(10-11)-oriented Co2AgSn4 surface in R-3m, 10.7 Å film / BEEF-vdW / calculated band gap Eg: 0.0 eV
ordered Hg0.4Cd0.6S0.6Te0.4 in Cm / HSE06 hybrid DFT / calculated band gap Eg: 0.0 eV
CsLiSnCl6 in P312 / sX-LDA / calculated band gap Eg: 4.1 eV
ordered Mg0.75Hg0.25S0.25Se0.75 in Pm / WC / calculated band gap Eg: 1.2 eV
(100)-oriented SrBe2PAs surface in I4mm, 3.7 Å film / HSE03 (remark: doubtful: the cells may differ in a second way, such as a distortion that only some of them made, so their differences needn't come from the stated change) / calculated band gap Eg: 1.9 eV
Cs3Au2Br in P4/mmm / vdW-DF2 / calculated band gap Eg: 1.8 eV
IrRhNi2Al4 in P4/mmm / DFT-LDA / calculated band gap Eg: 0.0 eV
ErSeI in Pmmn, 2D slab, 2 layers / HSE06+D3(BJ) (remark: not the ground state) / calculated band gap Eg: 3.0 eV
W2Mo in I4/mmm, (110) surface, 11.1 Å film / r²SCAN+SOC / calculated band gap Eg: 0.0 eV
GdTe2 (gadolinium ditelluride) in P4/nmm / HSE06 hybrid DFT / calculated band gap Eg: 0.0 eV
ordered Cd0.2Hg0.8Se0.3S0.5Te0.2 in C2 / DFT (PBEsol) / calculated band gap Eg: 0.0 eV
(100)-oriented Au8Ag3 surface in C2/m, 4.4 Å film / HISS / calculated band gap Eg: 0.0 eV
Sr3SiS in Imma / HSE06 hybrid DFT / calculated band gap Eg: 1.0 eV
(110)-oriented Ru2CoNi2Al5 surface in P4mm, 6.2 Å film / HSEsol / calculated band gap Eg: 0.0 eV
Rh5Cu in P4/mmm, (101) surface, 10.4 Å film / HSE06 hybrid DFT / calculated band gap Eg: 0.0 eV
(100)-oriented Ni5Zn2As surface in I4/mmm, 7.2 Å film / HSE06 hybrid DFT / calculated band gap Eg: 0.0 eV
(110)-oriented zinc-blende boron phosphide surface, 9.6 Å film / HSE06 hybrid DFT / calculated band gap Eg: 1.3 eV; vs lab value: bulk BP (F-43m): band gap 2.1 eV
(010)-oriented Pd2NiTe2 surface in Ibam, 16.9 Å film / HSE06 hybrid DFT / calculated band gap Eg: 0.0 eV
(110)-oriented Zr2Ta2Rh surface in I4/mmm, 7.0 Å film / HSE06 hybrid DFT / calculated band gap Eg: 0.0 eV
(11-20)-oriented LaAg2Zn surface in R-3m, 4.6 Å film / r2SCAN meta-GGA / calculated band gap Eg: 0.0 eV
SrPb2Se3 in C2/m / HSE06 hybrid DFT / calculated band gap Eg: 1.5 eV
(100)-oriented LaFeCN surface in P4/nmm, 9.0 Å film / r2SCAN meta-GGA / calculated band gap Eg: 0.0 eV
Au2Ag7Ga2 in C2/m / HSE06 hybrid DFT / calculated band gap Eg: 0.0 eV
(100)-oriented KAu3Sn3 surface in Pmmn, 7.0 Å film / HSE06 hybrid DFT / calculated band gap Eg: 0.0 eV
(11-20)-oriented CsLaSTe surface in R3m, 8.9 Å film / HSE06 hybrid DFT / calculated band gap Eg: 2.7 eV
(110)-oriented KNaPdSe2 surface in Cmc2_1, 7.1 Å film / HISS / calculated band gap Eg: 1.4 eV
WB (tungsten monoboride), thin film exposing the (100) face, about 10 Å thick, with V for the outermost W / r2SCAN meta-GGA / calculated band gap Eg: 0.0 eV
(100)-oriented Ga5N2P2As surface in Imm2, 7.3 Å film / DFT (PBEsol) / calculated band gap Eg: 0.4 eV
CdHg2S3 in Cmc21 / HSE06 hybrid DFT / calculated band gap Eg: 1.0 eV
(100)-oriented SrAg5In surface in I-4m2, 3.6 Å film / DFT (PBEsol) / calculated band gap Eg: 0.0 eV
(010)-oriented Ta2Au surface in Fmmm, 10.6 Å film / HSEsol / calculated band gap Eg: 0.0 eV
(001)-oriented Ta6Cr5Mn surface in Immm, 13.0 Å film / HSE06 hybrid DFT / calculated band gap Eg: 0.0 eV